Simulation summary

When La-doped layered hexagonal GaN (16.7% of cation sites, layers held flat) (in-plane lattice fixed to that of wurtzite (0001) at 0% biaxial strain, one Ga40La8N48 special quasirandom structure) is calculated with PBEsol (remark: not checked against measurements), the cell parameter a is 3.316 Å and the unit-cell parameter c is 5.451 Å. When a Cl atom (in Cl3H2HfO3Sn; bonded to Hf; accepting an H bond from O; one of 3 alike) of the adsorbed product of the step Sn-O-H* + HfCl4 → Sn-O-HfCl3* + HCl (earlier: SnCl4 binds at O-H and loses Cl as HCl, then H2O replaces the grafted group's Cl with OH, releasing HCl (three times)) on α-cristobalite SiO2(101) slab with single (Q3) silanols at a coverage of 4.9 nm⁻² (0.61 nm⁻² coverage) is calculated with r2SCAN on r2SCAN+rVV10 geometries (remark: the product may have lower forms), the ground-state q_Bader(Cl) is -0.66 e, the QTAIM charge of Cl in the presence of the core hole, including the hole's charge is 0.08 e, the number of electrons gained by the adsorbate on core-hole formation from Bader analysis, which overestimates the charge transfer is 0.08 and the max–min spread in initial-state Cl 2p3/2 chemical shifts among like atoms is 0.24 eV. We ran ωB97M-V//ωB97X-D3(BJ) on the dissociation of gas-phase C2F5I⁺ into CF3CFI⁺ and F (parent molecule: pentafluoroiodoethane) (remark: not checked against measurements) and found that its ΔE of dissociation at 0 K is 3.35 eV. We ran PBE0-D3(BJ)//ωB97X-D3(BJ) on the gas-phase dissociation RhCl(OH) → Rh(OH) + Cl (remark: not checked against measurements) and found that its ΔE_diss(0 K) is 3.58 eV.